According to LDA, Ag3Pt [Pm-3m] (8 GPa) has a density of states N(E) averaged over approximately E_F ± 0.2 eV of 0.308 states/eV per atom and a mean carrier speed at the Fermi energy of 7.979 10⁵ m/s.
According to HSE06, Ni2SnSb [P-6m2] has a density of states N(E) averaged over approximately E_F ± 0.2 eV of 0.347 states/eV per atom, a mean carrier speed at the Fermi energy of 8.920 10⁵ m/s, a G_Hill of 51.45 GPa, a VRH Young's modulus of 136.2 GPa, a c11 of 182.5 GPa and a c12 of 109.8 GPa.
At the PBEsol level, Cu2GeSSeTe2Zn [Cm] (keeping the Cu2ZnSiSeSTe2 lattice) shows a density of states N(E) averaged over approximately E_F ± 0.2 eV of 0.096 states/eV per atom.
At the PBEsol level, BaPt4Zn [F-43m] shows a density of states N(E) averaged over approximately E_F ± 0.2 eV of 0.701 states/eV per atom.
At the BEEF-vdW level, YTiNb2Ge2 [P4mm] (on the lattice of YScNb2Ge2) shows a density of states N(E) averaged over approximately E_F ± 0.2 eV of 0.902 states/eV per atom.
At the r2SCAN-L level, Heusler AlCu2Ti (+2% (110) biaxial strain, out-of-plane dimension fixed) shows a density of states N(E) averaged over approximately E_F ± 0.2 eV of 0.445 states/eV per atom, a mean carrier speed at the Fermi energy of 4.771 10⁵ m/s, a strain energy E_s of 10.04 meV/atom and an average in-plane stress (σ_xx + σ_yy)/2 (tensile > 0) of 6.020 GPa.
At the HSE06 level, Hf2OSn2 [P4/mmm] shows a density of states N(E) averaged over approximately E_F ± 0.2 eV of 0.354 states/eV per atom, a c11 of 107.7 GPa, a c12 of 108.0 GPa, a c13 of 76.32 GPa, a c33 of 334.9 GPa and a c44 of 25.89 GPa.
At the MVS level, CaPd2Sn [R-3m] (+4.5% strain along the [1-100] axis, no transverse cell relaxation) shows a density of states N(E) averaged over approximately E_F ± 0.2 eV of 0.492 states/eV per atom and a mean carrier speed at the Fermi energy of 7.267 10⁵ m/s.
According to HSE12, Pt8Ta [I4/mmm] ([100] axis strained uniaxially by +1.6%) has a density of states N(E) averaged over approximately E_F ± 0.2 eV of 0.547 states/eV per atom, a strain energy E_s of 2.370 meV/atom and a uniaxial stress (tension positive) of 3.004 GPa.
At the r2SCAN+D3(BJ) level, Ag3Pd [Pm-3m] (remark: doubtful) shows a density of states N(E) averaged over approximately E_F ± 0.2 eV of 0.244 states/eV per atom and a mean carrier speed at the Fermi energy of 9.929 10⁵ m/s.
According to rev-vdW-DF2, N4Ta3Zr [P-6m2] (keeping the Ta3NbN4 lattice) has a density of states N(E) averaged over approximately E_F ± 0.2 eV of 0.269 states/eV per atom.
At the r2SCAN+SOC level, Hf2NZn [P63/mmc] shows a density of states N(E) averaged over approximately E_F ± 0.2 eV of 0.368 states/eV per atom.
At the r2SCAN+rVV10 level, AuCuSc [Cmcm] shows a density of states N(E) averaged over approximately E_F ± 0.2 eV of 0.482 states/eV per atom.
At the r²SCAN level, Ag2Sb [Fm-3m] shows a density of states N(E) averaged over approximately E_F ± 0.2 eV of 0.385 states/eV per atom and a mean carrier speed at the Fermi energy of 9.132 10⁵ m/s.
At the r²SCAN level, CoPt4 [I4/m] shows a density of states N(E) averaged over approximately E_F ± 0.2 eV of 0.963 states/eV per atom, a spin polarisation near the Fermi level of -38.66 % and a maximum local spin moment of 2.248 μ_B.
According to r²SCAN, BaYZn [P4/mmm] has a density of states N(E) averaged over approximately E_F ± 0.2 eV of 1.121 states/eV per atom, a direction-averaged Drude plasma frequency of 2.746 eV, a Drude ħω_p (ab-plane component) of 3.036 eV, a bare c-axis plasma frequency ω_p,c of 2.046 eV, a directionally averaged resistivity–mean free path product of 20.81 10⁻¹⁶ Ω m² and a resistivity–mean free path product in the basal plane of 17.56 10⁻¹⁶ Ω m².
According to r²SCAN, AgGa2Zr [P4/mmm] (1.5 GPa) has a density of states N(E) averaged over approximately E_F ± 0.2 eV of 0.328 states/eV per atom and a mean carrier speed at the Fermi energy of 6.828 10⁵ m/s.
According to LDA, GaMnRh2 [Fm-3m] has a density of states N(E) averaged over approximately E_F ± 0.2 eV of 0.588 states/eV per atom, a mean carrier speed at the Fermi energy of 2.141 10⁵ m/s, a spin polarisation near the Fermi level of 89.12 % and a maximum local spin moment of 3.206 μ_B.
At the AM05 level, CGe5Si2 [Cmm2] (4 GPa) shows a density of states N(E) averaged over approximately E_F ± 0.2 eV of 0.071 states/eV per atom.
At the r2SCAN-L level, AlO4W [Cmmm] shows a density of states N(E) averaged over approximately E_F ± 0.2 eV of 0.173 states/eV per atom.
At the r²SCAN level, AgSnZr2 [I4/mmm] shows a density of states N(E) averaged over approximately E_F ± 0.2 eV of 0.762 states/eV per atom, a mean carrier speed at the Fermi energy of 3.719 10⁵ m/s, a direction-averaged Drude plasma frequency of 3.882 eV, a Drude ħω_p (ab-plane component) of 4.439 eV, a bare c-axis plasma frequency ω_p,c of 2.410 eV and a directionally averaged resistivity–mean free path product of 13.42 10⁻¹⁶ Ω m².
According to AM05, Sc2Mn3Ir [R-3m] has a density of states N(E) averaged over approximately E_F ± 0.2 eV of 1.229 states/eV per atom, a spin polarisation near the Fermi level of 15.49 % and a maximum local spin moment of 0.326 μ_B.
At the PBEsol level, ScAgSn [F-43m] shows a density of states N(E) averaged over approximately E_F ± 0.2 eV of 0.144 states/eV per atom.
At the PBEsol level, LaZn2Al2 [P4/mmm] shows a density of states N(E) averaged over approximately E_F ± 0.2 eV of 0.290 states/eV per atom, a G_Hill of 63.45 GPa, a VRH Young's modulus of 151.4 GPa, a c11 of 152.2 GPa, a c12 of 34.64 GPa and a c13 of 54.57 GPa.